| Crystal | Space group | System | Functional | Remark | Result |
|---|---|---|---|---|---|
| Fe3CoMn2 | P-3m1 | - | PBEsol+DMFT | - | computed E_gap 0.00 eV |
| HC2N3 | Cmc2_1 | neutral N(i), 48-atom cell | DFT (PBEsol) | - | cell spin magnetic moment 1 μ_B; maximum site-projected spin moment 0.250 μ_B |
| Cd2RaP2 (11-20) | P-3m1 | 4.4 Å film | N12-SX | - | E_vac − E_CBM 2.31 eV |
| AgYSeTe | Cmm2 | neutral Y(i), 32-atom cell, from the pure elements | MACE-MPA-0+D3(BJ) (machine-learned potential) | - | E_form -1.39 eV |
| LaK3Br6 (11-20) | R-3 | 16.5 Å film | DFT (r2SCAN) | - | computed E_gap 3.52 eV |
| Cu3Na2KP2 | R-3m | neutral H(i), 32-atom cell, from the pure elements | LAK | doubtful: it includes the strain energy of another functional's geometry | E_form 0.88 eV |
| Ir2ThGe2 | Cmme | Sn(Ge) (5-fold site), 1 in 12 | rMS-RPBEl | doubtful: it includes the strain energy of another functional's geometry | substitutional energy 0.99 eV |
| V3C2 (010) | Cmcm | 13.9 Å film | hybrid DFT (HSE06) | - | computed E_gap 0.00 eV |